First-principles data

Calculations on Rh(CH2CHCH2)2* → Rh(CH2CHCH2)* + CH2CHCH2* on Rh(211) with harmonic transition-state theory on r2SCAN+rVV10//rev-vdW-DF2 (remark: the same calculation in rev-vdW-DF2 missed its lab check on barriers; the slab's lower magnetic state isn't used) yield a log10 of the rate constant of the forward reaction in s⁻¹ at 200 °C of 12.6, a log10 of the rate constant of the forward reaction in s⁻¹ at 300 °C of 12.7, a log10 of the rate constant of the forward reaction in s⁻¹ at 400 °C of 12.8 and a lg(k_rev/s⁻¹) at 300 °C, site-normalised, unit coverages of 7.0. With harmonic transition-state theory on RPBE//rev-vdW-DF2, we obtain for RuO(CH2CHCHCH2)* → RuO* + CH2CHCHCH2* on Ru(0001) a log10 of the rate constant of the forward reaction in s⁻¹ at 200 °C of 7.7, a log10 of the rate constant of the forward reaction in s⁻¹ at 300 °C of 8.7, a log10 of the rate constant of the forward reaction in s⁻¹ at 400 °C of 9.4 and a lg(k_rev/s⁻¹) at 300 °C, site-normalised, unit coverages of 7.2. Calculations on the elementary step SiF4* → SiF3* + F* on Si-covered Mo(110) with 14.3 preadsorbed Si atoms per nm² (1.12 nm² cell) with harmonic transition-state theory on rev-vdW-DF2 (remark: this method missed its lab check on clean surfaces' barriers) yield a log10 of the rate constant of the forward reaction in s⁻¹ at 200 °C of 2.3, a log10 of the rate constant of the forward reaction in s⁻¹ at 300 °C of 3.9, a log10 of the rate constant of the forward reaction in s⁻¹ at 400 °C of 5.1, a lg(k_rev/s⁻¹) at 300 °C, site-normalised, unit coverages of 3.0 and a log10 of the reactive uptake coefficient per gas-surface collision at T = 300 °C of -9.3.